DFT (PBEsol) gives tetragonal Ni8Al3B (P422) a lowest optical phonon at the zone centre (negative if imaginary) of 64.52 cm⁻¹.